Compound; Symmetry; System; Method; Result
NiPtCo₂Fe₄; Amm2; -3.6% uniaxial deformation along [100]; LAK; "DOS near EF (about ±0.2 eV) 0.648 states/eV per atom; spin polarization around the Fermi energy -61.34 %; largest atomic spin magnetic moment 3.041 μB"
Nb₂CN; Imma; -; PET-OMat-S (machine-learned potential); E_f -0.76 eV atom⁻¹